DFT results

r2SCAN on r2SCAN+rVV10 geometries run on distorted cubic TaN(100) without adsorbates, surface Ta atom (bonded to 4 N, and to N of the adsorbate; 0.5 Å below the adsorbate-free surface's top heavy atom) beside intact adsorbed W(NtBu)2(NMe2)2, coverage 0.65 per nm² (remark: the thin slab distorts; the surface is metastable, as it has a lower form; at best metastable, as a reacted form is lower; a bond of the surface opens) finished: Bader charge on Ta in the ground state = 1.59 e, final-state Bader charge of Ta, including the core-hole charge = 1.03 e
r²SCAN run on monoclinic HfO2 in P2_1/c, Sn–Ta defect pair (Sn_Hf–Ta_Hf), charge +1, atom: Ta with 7 O at 1.94 to 2.23 Å, part of the defect finished: ground-state Bader charge of Ta = 2.94 e